DFT results

## HgZn$_5$S$_3$Se$_3$ (P3m1), Al substitutional on Zn (Al$_{Zn}$) (site 1 of 5), 1/15 substitution
DFT (PBEsol) results
substitution energy E$_{sub}$: 0.72 eV

## ThBiSe (101) (P4/nmm), 11.6 Å thin film
MACE-MPA-0 (machine-learned potential) results
γ$_{surf}$: 0.41 J/m2

## Ni2PdAu (Pmm2)
DFT (PBEsol) results
total magnetic moment per atom: 0.37 μB/atom

## Ti$_2$IrNiSi$_2$ (100) (Pmn2$_1$), 3.7 Å thin film
r2SCAN meta-GGA results
E$_{vac}$ − E$_F$: 4.56 eV

## ordered PbSe$_{0.5}$Te$_{0.5}$ (P1), neutral Te antisite on the Pb site (Te$_{Pb}$) (site 5 of 6), 24-atom supercell, elemental reference states
r2SCAN meta-GGA results
formation energy: 2.14 eV

## Tl$_3$GaAl$_4$ (R-3m)
DFT (PBEsol) results
volume per atom: 21.6 Å³ per atom

## In$_3$SbAs$_2$ (Cmc2$_1$)
MACE-MPA-0+D3(BJ) (machine-learned potential) results
volume per atom: 30.5 Å³ per atom

## ordered BiBr$_{0.5}$I$_{2.5}$ (Cm), neutral interstitial Bi (Bi$_{i}$), 24-atom supercell, elemental reference states
r2SCAN+D3(BJ) results
remark: doubtful: it includes the strain energy of another functional's geometry
formation energy: 1.68 eV

## CaCdNi$_5$Zn$_5$ (P3m1)
PBE+rVV10L results
theoretical bandgap energy: 0.00 eV

## SnPtSSe$_3$ (P3m1), neutral Pt antisite on the Se site (Pt$_{Se}$) (site 3 of 3), 24-atom supercell, elemental reference states
PBE+D3(BJ) results
formation energy: 0.93 eV

## Sb$_2$SeTe$_2$ (Cm)
DFT (PBE) results
E$_{form}$: -0.17 eV per atom

## C54-titanium disilicide (100), 9.5 Å thin film
r2SCAN+D3(BJ) results
E$_{vac}$ − E$_F$: 3.95 eV
expt.: TiSi2 (Fddd): work function 4.1 eV